Simulation summary

B2PN, two-dimensional (2D) nanosheet, biaxial strain ε_∥ = +1.5%
functional: r²SCAN
calculated band-gap energy: 2.17 eV

HfEuP2 [R-3m], under 1.5 GPa pressure
functional: GGA-PBEsol
average v_F: 2.064 10⁵ m/s
highest spin magnetic moment among all atomic sites: 6.479 μ_B

GeSSe [Pc]
functional: HSE06+D3(BJ)
calculated band-gap energy: 2.75 eV

SnAl2SrO6 [I-42m]
functional: r²SCAN
volume: 10.3 Å³/atom